Computed values

Calculations on DySI (001) (Pmmn, #59) (top layer I, then Dy) with r2SCAN+rVV10 (remark: 4f levels left out) yield a theoretical surface band gap of 2.93 eV.

With DFT-HSE06, we obtain for Ba₅Cd₂Sb₄O₂ (001) (C2/m, #12) (top layer Cd, then Sb, from the bulk band edges) an electron affinity of 3.55 eV.

Calculations on the (100) surface of B2 TiPt (Pm-3m) (ending in half a plane of Pt over Ti) with DFT-r2SCAN yield a direction-averaged surface stress (tensile positive) of 3.9 N/m.

Calculations on the As–Hf complex (As_{Si}–Hf_{Si}) in quartz (SiO₂) (P3₂21, #154) with DFT-HSE06 (remark: shallow levels aren't counted) yield a most positive stable charge state of 1 e.